Computed values

Within r2SCAN on PBEsol geometries, randomly placed C atoms on N sites in TaN (space group P-6m2) (5.9 per 100 lattice sites, or 12% of the N sites) is found to have an approximate Ta share of the projected DOS at the Fermi level of 94 %, an approximate N share of the projected DOS at the Fermi level of 5 % and an approximate C share of the projected DOS at the Fermi level of 1 %. Within RPBE ΔSCF on r2SCAN+rVV10 geometries, an N atom (in C4H12N2Si; bonded to 2 C and Si, and to Ru of the surface) of reacted SiH2(NMe2)2 (split into C4H12N2Si (on O and Ru) and 2 × H (on Ru)) on Ru(0001), with a quarter layer of O in hcp hollows (2×2) (coverage 0.99 per nm²) (remark: its lab check passed, but had no case like this; other products may be lower) is found to have a N 1s core-electron binding energy (CEBE) from E_F on a scale anchored to one measured line of 398.72 eV. Within r2SCAN+rVV10, a free-standing (100) slab of polar orthorhombic (Pca21) HfO2 with 6 cation layers (polar axis c, with 3 H2O taken up on each face per 25 Å² cell) (remark: not checked against measurements; some molecules are loosely bound and turn easily; sensitive to the arrangement of H; the k-mesh can miss a band edge) is found to have an ionization potential (IP) at the face with the higher vacuum level of 6.57 eV, a lower of the two faces' vacuum levels minus the valence band edge energy of 6.54 eV, a depth of the conduction band minimum below the higher of the two surface vacuum levels of 1.47 eV, an E_vac − E_CBM on the side where the vacuum level is lower of 1.43 eV and a computed E_g (counting any surface states) of 5.11 eV. Within optB86b-vdW, AbA/CaC/AcA/CaC-stacked 4-layer WS2 (sites lettered from the bottom, anions in capitals) (remark: not checked against measurements) is found to have an a (fixed at the monolayer value) of 3.168 Å, a binding energy per pair of adjacent layers of 25.26 meV/Å², an electrostatic potential difference (vacuum above minus vacuum below) of 57.6 mV and a 2D sheet polarization normal to the plane (positive toward the top) of 0.510 pC/m. Within PBE0-D3(BJ)//ωB97X-D3(BJ), the gas-phase dissociative ionization e⁻ + WO(OMe)2 → WO(OMe)⁺ + OCH3 + 2 e⁻ (remark: not checked against measurements; a ground state's spin is unsure) is found to have a thermochemical threshold at 0 K of 12.36 eV. The reaction Si-C + HCl → Si-Cl + H-C of one molecule with one Si-C bond in carbon-bridged OSG (SiCOH) with bridging CH2:O = 1:3 (model Si32C16O48H32) (at one 1.84 Å bond picked as typical, with the attacked Si bonded to 3 O and 1 C, and the leaving C to 2 H and 2 Si at angles of 105°, 106° and 132° to the bond) was studied in r2SCAN+rVV10 (remark: barely checked against measurements; the glass is a bond-switching model; probably about 0.2 eV too low, to judge by coupled cluster on molecules), where its TS energy (relative to the isolated molecule and bare glass) equals 1.65 eV and its reaction barrier measured from the molecule's most stable state beside the bond equals 2.02 eV. An O atom (bonded to 2 In and 2 Ga; to 2 In and 1 Ga without the defect; 3.34 Å from the defect) at interstitial H (charge -1; as a hydroxyl; nearest metals Ga at 2.7 Å, In at 2.7 Å, In at 2.8 Å, In at 2.9 Å and In at 3.1 Å) in amorphous In-Ga-Zn oxide (In:Ga:Zn = 2:2:1) was studied in HSE06 on r2SCAN geometries (remark: such values missed their lab check; a learned potential made the glass; metals trap two of the electrons, and in HSE06 such forms are almost never as stable as charge +1), where its ¹⁷O QCC (C_Q) equals 3.69 MHz. The hydrogen–silicon complex (H_i–Si_In) in bixbyite indium sesquioxide (space group Ia-3, cubic) (charge +2, on the In site with 6 O at 2.13 to 2.23 Å) was studied in r²SCAN (remark: such values missed their lab check), where its initial-state chemical shift of the oxygen 1s binding energy for one atom 1.0 Å from the centre of the defect, referenced to the perfect lattice equals 1.71 eV, its initial-state chemical shift of the oxygen 1s binding energy for one atom 2.0 Å from the centre of the defect, referenced to the perfect lattice equals 0.90 eV, its initial-state O 1s core-level binding-energy shift relative to the perfect crystal (single atom 2.2 Å from the defect center, lower value of the 2 inequivalent sites at that distance) equals 0.91 eV, its initial-state O 1s core-level binding energy shift relative to the pristine crystal for an atom 2.2 Å from the defect center (higher value of 2 inequivalent site types at that distance) equals 1.10 eV, its initial-state chemical shift of the oxygen 1s binding energy for one atom 3.3 Å from the centre of the defect, referenced to the perfect lattice equals 0.59 eV and its initial-state chemical shift of the oxygen 1s binding energy for one atom 3.5 Å from the centre of the defect, referenced to the perfect lattice equals 0.92 eV. Within binary-encounter-Bethe (BEB) theory on Hartree-Fock orbitals with an ωB97M-V threshold, gaseous SiH2Cl (name: chlorosilyl radical) (remark: not checked against measurements) is found to have a total ionization cross section at an incident electron energy of 70 eV of 7.23 Å², a total ionization cross section at an incident electron energy of 100 eV of 6.78 Å², a total ionization cross section at an incident electron energy of 200 eV of 5.08 Å², a total ionization cross section at an incident electron energy of 500 eV of 2.84 Å² and a total ionization cross section at an incident electron energy of 1000 eV of 1.69 Å². [PtCl(OH)5]2- + Cl- + H+ = [PtCl2(OH)4]2- + H2O (aqueous) was studied in ωB97M-V/SMD//B3LYP-D4 with no outer waters and a literature proton hydration energy (remark: not checked against measurements, and ωB97M-V/SMD's mean absolute error on binding constants is 8.1 log units), where its log K at 25 °C equals 13.5 and its Δ_rG⦵(25 °C) equals -77.2 kJ/mol. Within r2SCAN+rVV10, Si2H6 adsorbed on Si0.5Ge0.5(100)-(2×1), with one Cl on each dimer atom (1.22 nm² cell) (remark: a lower, reacted state exists; one random arrangement of the alloy) is found to have a shift in the slab cell's dipole moment caused by adsorption (positive end towards vacuum counted as positive) of -0.03 e Å, a ZPE correction to the adsorption energy of 0.02 eV and an adsorption entropy ΔS_ads at 250 °C and 1 bar, harmonic approximation of -124 J/(mol K). Within r2SCAN+rVV10, an N atom (bonded to 2 N, and to Si of the surface) of intact adsorbed benzotriazole on pristine NiSi(010) in the Pnma setting with b as the smallest lattice parameter (coverage 0.89 per nm²) (remark: the thin slab distorts; the surface is metastable, as it has a lower form) is found to have a lower end of the N–N bond-length range of 1.42 Å, a N-N bond length (max) of 1.48 Å, a N(adsorbate)-Si(surface) bond distance of 1.85 Å and a height relative to the topmost heavy atom of the surface before adsorption of 1.5 Å.